[ωB97M-V/SMD//B3LYP-D4] process NH₂OH + Si(NH₂)₄ → NH₃ + Si(NH₂)₃(ONH₂) in the aqueous phase, non-ionized species at 1 mol·L⁻¹ in pure water, solvent not modeled explicitly (remark: checked against only a few measurements): ΔG of reaction (25 °C) = -39.0 kJ/mol, electronic energy change of the reaction = -37.3 kJ/mol
[DD-RSH-CAM] zinc blende GaP (No. 216), Siᵢ (remark: a lower state may be missing; the guest may have taken a host atom's site; this method missed its lab check): (2+/0) thermodynamic transition level above the valence band edge = 1.32 eV, (2+/0) thermodynamic transition level below the conduction band edge = 0.99 eV
[HSE06] monoclinic (P21/c) HfO2 with Mg on 9.38% of the cation sites and compensating vacancies on 4.69% of the O sites, stress-free, one quasi-random Hf29Mg3O61 cell (remark: not checked against measurements): computed band gap E_g (counting any defect levels) = 5.34 eV
[harmonic transition-state theory on optB88-vdW//rev-vdW-DF2] cyclo[CCCH(O)CHCH]* + O* → cyclo[CCCCH(O)CH]* + OH* on Ru(101̄5) (remark: the same calculation in rev-vdW-DF2 missed its lab check on barriers): log10 of the site-normalized forward rate constant in s⁻¹ at unit coverages, 200 °C = -4.4, log10 of the site-normalized forward rate constant in s⁻¹ at unit coverages, 300 °C = -1.2, log10 of the site-normalized forward rate constant in s⁻¹ at unit coverages, 400 °C = 1.0, log₁₀(k_−1/s⁻¹), reverse step, per site with θ = 1 for each reacting adsorbate, T = 300 °C = 2.5
[ωB97M-V//ωB97X-D3(BJ)] gaseous MoCl4(NEtMe), name: tetrachloro(ethylmethylamido)molybdenum: Mo-centred 4d character of the orbital holding the additional electron in the structurally relaxed anion = 68 %, Cl-centred 3p character of the orbital holding the additional electron in the structurally relaxed anion = 28 %, root-mean-square (RMS) radius of the orbital occupied by the extra electron in the geometry-optimized anion = 1.7 Å
[r2SCAN+rVV10] S-site Ge in free-standing 1T-SnS₂ single layer (remark: such values missed their lab check): (−/2−) thermodynamic transition level above the valence band edge = 2.33 eV, (−/2−) thermodynamic transition level below the conduction band edge = -0.38 eV, CTL (-1/-2) w.r.t. vacuum = -4.78 eV
[ωB97M-V//ωB97X-D3(BJ)] the gas-phase dissociation Ir(OAc)2⁻ → Ir(OAc)⁻ (rearranged) + OAc (remark: not checked against measurements; a ground state's spin is unsure): fragmentation energy at 0 K = 4.53 eV
[HSE06 on r2SCAN geometries] amorphous InGaZnO4 of low density (5.24 g/cm³), O atom (bonded to 3 In; 3.42 Å from the defect) at an O vacancy (charge +2; the missing O was bonded to 1 In, 1 Ga and 1 Zn; nearest metals In at 2.5 Å, Zn at 2.7 Å, Ga at 2.8 Å, Zn at 3.0 Å and In at 3.1 Å) (remark: such values missed their lab check; a learned potential made the glass): ¹⁷O quadrupole coupling C_Q (eQV_zz/h) = -4.84 MHz